PW91 predicts that the neutral Se vacancy (V_Se) in MgPbSeTe (R3m, no. 160) (28-atom cell) has a calculated largest energy gap near the Fermi level of 0.665 eV and a calculated ε(lowest unoccupied) − ε(highest occupied) of 0.665 eV.
HSE predicts that Pt substituting for Fe in H2PbFe2As2O10 (C2/m) (16.7% Pt) (remark: not the ground state; doubtful) has a calculated largest energy gap near the Fermi level of 2.071 eV.
optB88-vdW predicts that Bi replacing Te (Bi_Te) (site 2 of 3) in MoSeTe₃W (P3̄m1, no. 164) (1 in 18) has a calculated largest energy gap near the Fermi level of 0.350 eV and a calculated ε(lowest unoccupied) − ε(highest occupied) of 0.000 eV.
optB88-vdW gives Si substituting for P (site 3 of 5) in GaAl4P5 (Cm) (1 in 15) a calculated largest energy gap near the Fermi level of 1.143 eV and a calculated ε(lowest unoccupied) − ε(highest occupied) of 0.000 eV.